SevenNet-l3i5+D3(BJ) (machine-learned potential) gives rhombohedral C4 F6 [R-3m] (+2% biaxial strain in the (0001) plane) an E_strained − E_unstrained of 0.805 meV per atom and a direction-averaged in-plane stress σ_ip (positive for tension) of 0.467 GPa.
r2SCAN+D3(BJ) predicts that triclinic C50H60N4S2 [P-1] (at 4 GPa) has a longest center-to-vertex distance in the N coordination polyhedron of 1.156 Å and a relative volume change of -16.87 %.
r2SCAN gives VSnS2Se2 [P-3m1] a density of electronic states g(E) within roughly 0.2 eV on either side of the Fermi level of 0.287 states/eV per atom, a spin polarisation near the Fermi level of 84.59 % and a maximum atom-resolved spin moment of 1.389 μ_B.
r2SCAN predicts that cubic Ge1 Ir2 Mn1 [Fm-3m] has a formation energy from the elements of -0.30 eV atom⁻¹.
HSE06 gives orthorhombic Cu1 La2 N3 [Immm] (+1.2% biaxial strain in the (100) plane) a density of electronic states g(E) within roughly 0.2 eV on either side of the Fermi level of 0.277 states/eV per atom, a spin polarisation near the Fermi level of -56.84 %, a maximum atom-resolved spin moment of 0.087 μ_B and a direction-averaged in-plane stress σ_ip (positive for tension) of 3.690 GPa.
HSE06+D3 gives triclinic C10H6Se2 [P-1] (+2% biaxial strain in the (001) plane, other dimensions held) a calculated lowest direct band-gap energy E_dir of 3.276 eV.
r2SCAN gives cubic Ga1 Pt6 Sn1 [Fm-3m] (at 3 GPa) a cell volume per atom of 15.5 Å³ per atom.
r2SCAN predicts that hexagonal Ge1 Si1 [P-6m2] has an electron band mass of 0.32 m0.
PBEsol predicts that tetragonal Co7 Cr1 [P4/mmm] (+3% biaxial strain in the (001) plane) (remark: doubtful) has a density of electronic states g(E) within roughly 0.2 eV on either side of the Fermi level of 1.196 states/eV per atom, a spin polarisation near the Fermi level of -62.25 %, a maximum atom-resolved spin moment of 1.734 μ_B, an E_strained − E_unstrained of 15.48 meV per atom and a direction-averaged in-plane stress σ_ip (positive for tension) of 7.564 GPa.
r2SCAN predicts that orthorhombic Mg2 Pb3 S3 Se2 [Imm2] has a formation energy from the elements of -0.96 eV atom⁻¹.
BEEF-vdW predicts that Ca3AsBrCl2 [P4/mmm] (on the lattice of Ca3PBrCl2) has a modulus of rigidity (Hill average) of 26.11 GPa, a modulus of elasticity (Hill average) of 64.51 GPa, a second-order elastic constant C11 of 91.09 GPa, a second-order elastic constant C12 of 12.73 GPa and a second-order elastic constant C13 of 14.61 GPa.
PBEsol gives RuRh4Ni5 [P3m1] a cell volume per atom of 12.2 Å³ per atom.